[r²SCAN] amorphous InGaZnO4 cooled from the melt at 3 K/ps, hydroxyl's O at interstitial H (charge +1) (remark: such values missed their lab check; a learned potential made the glass; some sites include a lasting rearrangement of the glass): size of the quadrupole coupling C_Q of ¹⁷O (mean over the 3 sites where it's bonded to 1 In, 1 Ga and 1 Zn) = 5.41 MHz, mean magnitude of the ¹⁷O quadrupolar coupling constant C_Q over the 3 sites coordinated by 1 In and 1 Zn = 5.41 MHz, mean magnitude of the ¹⁷O quadrupolar coupling constant C_Q over the 4 sites coordinated by 1 In and 2 Zn = 4.71 MHz